DFT results

1. fluorine substituting for oxygen in amorphous indium zinc oxide with In:Zn = 1:2, site: O, original neighbors: Zn 1.92 Å, Zn 1.99 Å, Zn 2.08 Å, In 2.10 Å, Fermi level: CBM, reference states: ½F₂ and ½O₂: HISS (remark: a learned potential made the glass; not checked against measurements; one site in one model; a lower form of another sort isn't counted) E^f (q = +1) -0.61 eV
2. reaction Cu(P(CH3)3)Cp(g) + 9/2 [AlH(CH3)2]2(g) → CuAl2(s) + AlCp(g) + 6 Al(CH3)3(g) + P(CH3)3(g) + 9/2 H2(g): r2SCAN+rVV10//rev-vdW-DF2 (remark: this method missed its lab check, putting depositions too far uphill) reaction energy (electronic) 3.50 eV, reaction free energy at 200 °C with each gas at 1 bar -1.56 eV, reaction free energy at 300 °C with each gas at 1 bar -2.51 eV, reaction free energy at 400 °C with each gas at 1 bar -3.47 eV
3. α-quartz SiO2 (P3221), C on Si's site next to interstitial Cu, charge +2, spin 1/2, about C1 symmetry, nucleus: O with 2 Si at 1.65 to 1.68 Å and 1 Cu at 2.14 Å, 2.14 Å from the atom with the most spin: DFT-HSE06 local p-channel spin population (PAW-sphere projection) 0.056 electrons
4. a-InGaZnO (In:Ga:Zn = 4:2:3), 12 O atoms (those within 4 Å of the defect) at an O vacancy (charge 0; the missing O was bonded to 2 In and 2 Zn; nearest metals In at 2.1 Å, Zn at 2.1 Å, Zn at 2.6 Å, In at 3.2 Å and In at 3.5 Å): DFT-r2SCAN (remark: not checked against measurements; a learned potential made the glass; it may ionize in a larger cell; includes a lasting rearrangement of the glass) mean O 1s ΔBE (initial state, same atoms, defective minus defect-free) 0.20 eV
5. monoclinic HfO2(001) on amorphous SiO2, O atom (bonded to 1 Si at 1.59 Å and 1 Hf at 1.99 Å with an angle of 130°; bonded to the added Hf; 1.9 Å into the amorphous SiO2 from the interface) at interstitial Hf (charge +4; 1.4 Å into the amorphous SiO2 from the interface) in a stack: PBEsol ΔSCF on HSE06 geometries (remark: atoms' shifts narrowly missed their lab check; one small model of the interface; includes a wider rearrangement of the stack; atoms move off their sites) ΔEB(O 1s) relative to the same atom in the defect-free system 0.29 eV, O 1s initial-state shift referenced to the same atom without the defect 0.90 eV, final-state term of ΔEB(O 1s) relative to the same atom in the defect-free model -0.61 eV
6. cassiterite (O₂Sn), Zn atom occupying a Sn lattice site: r2SCAN with HSE06 band edges + a polaron self-interaction correction (remark: may be too deep; the host's gap may be too narrow; the carriers probably lie mostly on the host's atoms) (-/2-) level relative to the valence band maximum 1.65 eV, (-/2-) level's depth below the conduction band minimum 1.21 eV
7. a-InGaZnO (In:Ga:Zn = 3:2:1), Ga atom (bonded to 6 O; 2.38 Å from the defect) at interstitial H (charge -1; as a hydroxyl; nearest metals Ga at 2.4 Å, Zn at 2.6 Å, In at 2.7 Å, Ga at 2.8 Å and In at 2.9 Å): DFT-r2SCAN (remark: not checked against measurements; a learned potential made the glass; it may ionize in a larger cell; metals trap two of the electrons, and in HSE06 such forms are almost never as stable as charge +1; without the cell's charged background, about 0.2 eV higher per unit of positive charge; with the core hole its sign may differ) initial-state Ga 1s core-level binding energy shift relative to the Ga average in the defect-free film -0.03 eV, initial-state gallium 1s core-electron binding energy minus that of the same atom without the defect 0.24 eV
8. OH_ads → H_ads + O_ads on NiSi(111), Ni/Si-terminated: rev-vdW-DF2 (remark: this method missed its lab check) forward activation barrier from the adsorbed reactant 0.93 eV
9. AlN (P63mc), wurtzite structure, under a constant hydrostatic pressure of 8 GPa, in tension along [2-1-10], other stresses relaxed, stress and strain counted from the hydrostatic state: DFT-r2SCAN lateral strain in the [0001] direction at 1% elongation -0.2 %, lateral strain in the [0001] direction at 2.5% elongation -0.6 %, lateral strain in the [0001] direction at 5% elongation -1.3 %, lateral strain in the [0001] direction at 7.5% elongation -2.0 %, lateral strain in the [0001] direction at 10% elongation -2.9 %, lateral strain in the [0001] direction at 12.5% elongation -4.1 %
10. amorphous In-Ga-Zn oxide (In:Ga:Zn = 2:3:1), O atom (bonded to 3 Ga; 3.38 Å from the defect) at interstitial H (charge -1; as H on metal; nearest metals Zn at 1.6 Å, Ga at 2.6 Å, Ga at 2.7 Å, Ga at 3.1 Å and Ga at 3.1 Å): DFT-r2SCAN (remark: not checked against measurements; a learned potential made the glass; usually not the lowest form at this charge; without the cell's charged background, about 0.2 eV higher per unit of positive charge; with the core hole its sign may differ) initial-state O 1s core-level binding energy shift relative to the O average in the defect-free film -0.18 eV, initial-state oxygen 1s core-electron binding energy minus that of the same atom without the defect -0.15 eV
11. a-InGaZnO (In:Ga:Zn = 3:1:1), In atom (with a share of the trapped electrons; neighbours O at 2.10, 2.13, 2.14 and 2.22 Å; nearest metal In at 3.05 Å; 1.91 Å from the defect) at an O vacancy (charge 0; the missing O was bonded to 3 In; nearest metals In at 1.9 Å, In at 1.9 Å, In at 2.0 Å, Ga at 3.5 Å and In at 3.8 Å): DFT-r2SCAN (remark: such values missed their lab check, which had only other elements; a learned potential made the glass) ¹¹⁵In NQCC (C_Q) 265 MHz, η (EFG) 0.48
12. the gas-phase dissociative ionization e⁻ + MoCl2(NCMe) → MoCl2⁺ + MeCN + 2 e⁻, NCMe: acetonitrile: ωB97M-V//ωB97X-D3(BJ) (remark: not checked against measurements) Eth (thermochemical, 0 K) 10.27 eV